Computed values

Q: What does DFT (r2SCAN) give for an ordered alloy with Ge on 1 of 2 Si sites in Si in Fd-3m (F-43m SiGe cell, zero net charge, (111)[11-2] shear deformation with all other strains free to relax)?
A: The τ$_{true}$ at shear strain γ = 1.4% is 0.76 GPa, the τ$_{true}$ at shear strain γ = 3.5% is 1.85 GPa, the τ$_{true}$ at shear strain γ = 7% is 3.49 GPa, the τ$_{true}$ at shear strain γ = 10.5% is 4.89 GPa, the τ$_{true}$ at shear strain γ = 14% is 5.95 GPa and the τ$_{true}$ at shear strain γ = 17.5% is 6.75 GPa.

Task: estimate the DFT (r2SCAN) result for an ordered alloy with Zn on 1 of 8 Al sites in AlN in P63mc (wurtzite structure, neutral Al7ZnN8 cell of symmetry P3m1, in shear on (10-10) along [-12-10], other stresses relaxed).
Answer: τ$_{true}$ at shear strain γ = 1.4% 1.30 GPa, τ$_{true}$ at shear strain γ = 3.5% 3.23 GPa, τ$_{true}$ at shear strain γ = 7% 6.63 GPa, τ$_{true}$ at shear strain γ = 10.5% 10.0 GPa, τ$_{true}$ at shear strain γ = 14% 13.0 GPa and τ$_{true}$ at shear strain γ = 17.5% 15.3 GPa